{"compound": "Bi on Ru's site in amorphous Ru50Zr50", "system": "mean over sites", "method": "RPBE on r²SCAN geometries", "remark": "not checked against measurements; a learned potential made the glass; sites were chosen for an easy hop of the host's atom", "binding energy to a neighbouring Ru vacancy (positive if they attract) [eV]": 0.35}
{"compound": "amorphous Ru50Ta50 with one Ru atom replaced by Zr", "system": "mean over sites", "method": "r2SCAN meta-GGA", "remark": "not checked against measurements; a learned potential made the glass; some hops differ from the host atom's; only 1 site gave a value; sites were chosen for an easy hop of the host's atom", "binding energy to a neighbouring Ru vacancy (positive if they attract) [eV]": 0.16}